Calculated properties

4H-SnS2 in P63mc, sheet, 3 layers / revPBE+D3(BJ) (remark: doubtful) / ionisation energy 6.60 eV [experiment: SnS2 (P-3m1): ionisation energy 6.44 eV (single crystal, 300 K, slight surface contamination, possible band bending, XPS)]
zirconium titanate in P2₁/m, monoclinic, (010)-oriented surface, 3.8 Å film / AM05 / ionisation energy 7.38 eV
chalcopyrite copper aluminium disulphide, (110)-oriented surface, 3.7 Å film / DFT-LDA / ionisation energy 6.03 eV
dipotassium monosulfide in Fm3̄m, cubic, (111)-oriented surface, 16.6 Å film / vdW-DF-cx / ionisation energy 2.86 eV